{"formula": "the reaction cyclo[C(CH2CH3)CH(O)CHCHCHCH]* → cyclo[C(CH2CH2)CH(O)CHCHCHCH]* + H* on Ru(10-15)", "xc": "harmonic transition-state theory on RPBE//rev-vdW-DF2", "200 °C forward rate constant, log10(k/s⁻¹)": 7.2, "300 °C forward rate constant, log10(k/s⁻¹)": 8.2, "400 °C forward rate constant, log10(k/s⁻¹)": 8.8, "log10 of the site-normalized backward rate constant in s⁻¹ at unit coverages, 300 °C": 5.3}
{"formula": "CH3CH2OH(ads) → CH2CH2OH(ads) + H(ads) on Mo(110) at a F precoverage of 10.7 nm⁻²", "case": "1.12 nm² cell", "xc": "harmonic transition-state theory on optB88-vdW//rev-vdW-DF2", "remark": "the same calculation in rev-vdW-DF2 missed its lab check on clean surfaces' barriers; the layer has a lower arrangement that the search missed; the layer rearranges into a higher form than its reference, and a lower one may exist", "200 °C forward rate constant, log10(k/s⁻¹)": 2.4, "300 °C forward rate constant, log10(k/s⁻¹)": 4.1, "400 °C forward rate constant, log10(k/s⁻¹)": 5.3, "log10 of the site-normalized backward rate constant in s⁻¹ at unit coverages, 300 °C": 4.5}